r2SCAN predicts that an Al_Sc substitutional defect at the Σ3 (112)[1-10] symmetric tilt GB in Al3Sc (L1_2) (energetically preferred site, antisite coverage of one per 1.64 nm²) has a nearest-neighbor Al-Al separation around the Al antisite of 2.83 Å, a distance from the Al antisite atom to the nearest Sc atom of 2.88 Å, a Bader charge of the Al antisite of -0.22 e and a volume of the Voronoi cell centered on the antisite Al atom of 18.7 Å3.